Formula; Space group; Case; Theory; Result
trigonal Li3GdSb2; P-3m1; -; r²SCAN; "gadolinium electric field gradient (Vzz) -2.16 ×10²¹ V/m²; electric field gradient asymmetry η at the gadolinium nucleus 0.03; size of the Gd NMR quadrupolar coupling CQ 66.4 MHz; highest nuclear quadrupole resonance frequency of gadolinium 33.2 MHz; antimony electric field gradient (Vzz) 1.02 ×10²¹ V/m²; electric field gradient asymmetry η at the antimony nucleus 0.07"
orthorhombic Mg3PdAg; Cmcm; -; r²SCAN; "CIE L* 85; CIE a* -1; color parameter b* 0.00; CIELAB chroma 1"
monoclinic La3ONSe2; C2/m; -; r²SCAN; "electron effective mass for density of states calculations 1.1 m_e; NC (300 K) 2.9e+19 per cm³; gap to the next-higher conduction band 0.29 eV; effective mass (holes) 2.2 m_e; density of states effective mass of holes 3.3 m_e; NV (300 K) 1.5e+20 per cm³"
tetragonal ZrTi2Fe3; P4/mmm; -; r²SCAN; DOS(EF) 0.78 per eV per atom
tetragonal Mg4In; I4/m; -; r²SCAN; stiffness coefficient c16 -4.1 GPa
cubic Gd3GaO; Pm-3m; -; r²SCAN; "gadolinium electric field gradient (Vzz) -13.3 ×10²¹ V/m²; electric field gradient asymmetry η at the gadolinium nucleus 0.16; size of the Gd NMR quadrupolar coupling CQ 408 MHz; highest nuclear quadrupole resonance frequency of gadolinium 205 MHz; gallium electric field gradient (Vzz) 0.73 ×10²¹ V/m²; electric field gradient asymmetry η at the gallium nucleus 0.00"
monoclinic TlH2Br3; C2/c; -; r2SCAN shifted to the HSE06 gap + SOC; "direct absorption onset at α = 1 μm⁻¹ 4.41 eV; computed absorption onset relative to the band gap 0.11 eV; direct absorption onset at α = 10 μm⁻¹ 4.49 eV; direct-transition absorption coefficient α(589 nm) 0.00 per μm; ideal solar cell efficiency for a 0.5 μm thick absorber with direct absorption only 0.0 %"
EuCuGa3; I4mm; 151Eu Mössbauer spectrum; r²SCAN; "δIS (Eu, rel. to EuF3) -8.8 mm/s; Eu quadrupole coupling constant 8.84 mm/s; europium electric field gradient (Vzz) 7.03 ×10²¹ V/m²; electric field gradient asymmetry η at the europium nucleus 0.08"